{"compound": "InAlO3", "space_group": "Cm", "system": "uniaxially strained by -1.5% along [001]", "method": "SevenNet-l3i5 (machine-learned potential)", "volume [Å³ per atom]": 12}
{"compound": "Pt3In3Sn2", "space_group": "Pmm2", "system": "+0.5% biaxial strain in the (100) plane", "method": "MACE-MPA-0 (machine-learned potential)", "volume [Å³ per atom]": 23}